{"formula": "amorphous 3:1:2 indium-gallium-zinc oxide", "case": "Zn atom (bonded to 4 O; to 5 O without the defect; 3.88 Å from the defect) at an O vacancy (charge +2; the missing O was bonded to 2 In, 1 Ga and 1 Zn; nearest metals In at 2.1 Å, In at 2.3 Å, Ga at 2.4 Å, Zn at 2.9 Å and Ga at 3.3 Å)", "xc": "LAK on r2SCAN geometries", "remark": "such values missed their lab check; a learned potential made the glass; includes a lasting rearrangement of the glass", "quadrupole coupling C_Q of ⁶⁷Zn [MHz]": -18.8}
{"formula": "amorphous InGaZnO4", "case": "Zn atom (bonded to 4 O; 2.10 Å from the defect) at interstitial H (charge -1; as a hydroxyl; nearest metals Zn at 2.1 Å, Ga at 2.4 Å, In at 2.5 Å, Zn at 2.6 Å and Zn at 2.7 Å)", "xc": "DFT-r2SCAN", "remark": "such values missed their lab check; a learned potential made the glass; metals trap two of the electrons, and in HSE06 such forms are almost never as stable as charge +1; includes a lasting rearrangement of the glass", "quadrupole coupling C_Q of ⁶⁷Zn [MHz]": 20.9, "field-gradient asymmetry η": 0.45}
{"formula": "amorphous 5:1:6 indium-gallium-zinc oxide", "case": "Zn atom (bonded to 3 O and 1 H; to 4 O without the defect; 1.74 Å from the defect) at interstitial H (charge -1; as H on metal; nearest metals Zn at 1.7 Å, Zn at 1.7 Å, Zn at 1.8 Å, In at 2.9 Å and Zn at 3.3 Å)", "xc": "DFT-r2SCAN", "remark": "such values missed their lab check; a learned potential made the glass; usually not the lowest form at this charge; includes a lasting rearrangement of the glass", "quadrupole coupling C_Q of ⁶⁷Zn [MHz]": 23.8, "field-gradient asymmetry η": 0.81}
{"formula": "amorphous 2:2:1 indium-gallium-zinc oxide", "case": "Zn atom (bonded to 4 O at 1.93 to 1.96 Å), sample 8, generated by quenching, no defect introduced", "xc": "r2SCAN with semicore states", "remark": "such values missed their lab check; a learned potential made the glass", "quadrupole coupling C_Q of ⁶⁷Zn [MHz]": -8.7}
{"formula": "amorphous In-Zn oxide (In:Zn = 1:5)", "case": "Zn atom (bonded to 4 O at 1.89 to 2.04 Å), defect-free, quenched sample 2", "xc": "HSE06 on r2SCAN geometries", "remark": "such values missed their lab check; a learned potential made the glass", "quadrupole coupling C_Q of ⁶⁷Zn [MHz]": -21.2}
{"formula": "amorphous 3:1:1 indium-gallium-zinc oxide", "case": "Zn atom (bonded to 4 O; 2.38 Å from the defect) at interstitial H (charge +1; as a hydroxyl; nearest metals Zn at 2.4 Å, Zn at 2.4 Å, In at 2.6 Å, Zn at 2.8 Å and Zn at 2.9 Å)", "xc": "HSE06 on r2SCAN geometries", "remark": "such values missed their lab check; a learned potential made the glass", "quadrupole coupling C_Q of ⁶⁷Zn [MHz]": 23.1}
{"formula": "amorphous 4:2:3 indium-gallium-zinc oxide", "case": "Zn atom (bonded to 3 O; 3.78 Å from the defect) at an O vacancy (charge 0; the missing O was bonded to 2 In and 2 Zn; nearest metals In at 2.1 Å, Zn at 2.1 Å, Zn at 2.6 Å, In at 3.2 Å and In at 3.5 Å)", "xc": "DFT-r2SCAN", "remark": "such values missed their lab check; a learned potential made the glass; it may ionize in a larger cell; includes a lasting rearrangement of the glass", "quadrupole coupling C_Q of ⁶⁷Zn [MHz]": 50.3, "field-gradient asymmetry η": 0.19}
{"formula": "amorphous In-Ga-Zn oxide (In:Ga:Zn = 1:3:2)", "case": "Zn atom (bonded to 4 O at 1.94 to 2.12 Å), defect-free, quenched sample 1", "xc": "DFT-r2SCAN", "remark": "such values missed their lab check; a learned potential made the glass", "quadrupole coupling C_Q of ⁶⁷Zn [MHz]": 26.5, "field-gradient asymmetry η": 0.66}
{"formula": "a-In-Zn-O (cation ratio In:Zn = 5:1)", "case": "Zn atom (bonded to 5 O at 1.98 to 2.17 Å), sample 2, generated by quenching, no defect introduced", "xc": "DFT-r2SCAN", "remark": "such values missed their lab check; a learned potential made the glass", "quadrupole coupling C_Q of ⁶⁷Zn [MHz]": -9.8, "field-gradient asymmetry η": 0.73}
{"formula": "amorphous 2:1:2 indium-gallium-zinc oxide", "case": "Zn atom (bonded to 4 O at 1.90 to 2.12 Å), sample 4, generated by quenching, no defect introduced", "xc": "LAK on r2SCAN geometries", "remark": "such values missed their lab check; a learned potential made the glass", "quadrupole coupling C_Q of ⁶⁷Zn [MHz]": 22.4}
{"formula": "amorphous 1:2:1 indium-gallium-zinc oxide", "case": "Zn atom (neighbours O at 1.94, 1.96 and 2.24 Å; H at 1.59 Å; nearest metal Ga at 2.91 Å; 1.59 Å from the defect) at interstitial H (charge -1; as H on metal; nearest metals Zn at 1.6 Å, Ga at 1.8 Å, In at 3.1 Å, Ga at 3.2 Å and Ga at 3.2 Å)", "xc": "LAK on r2SCAN geometries", "remark": "such values missed their lab check; a learned potential made the glass; usually not the lowest form at this charge", "quadrupole coupling C_Q of ⁶⁷Zn [MHz]": 36.8, "field-gradient asymmetry η": 0.28}
{"formula": "amorphous In-Ga-Zn oxide (In:Ga:Zn = 1:1:4)", "case": "Zn atom (neighbours O at 1.94, 1.96 and 2.09 Å; H at 1.75 Å; nearest metal In at 3.02 Å; 1.75 Å from the defect) at an O vacancy holding one H (charge +1; as H on metal; the missing O was bonded to 1 In and 2 Zn; nearest metals Zn at 1.8 Å, In at 2.0 Å, Zn at 3.0 Å, Zn at 3.1 Å and Ga at 3.1 Å)", "xc": "HSE06 on r2SCAN geometries", "remark": "such values missed their lab check; a learned potential made the glass", "quadrupole coupling C_Q of ⁶⁷Zn [MHz]": -18.5, "field-gradient asymmetry η": 0.58}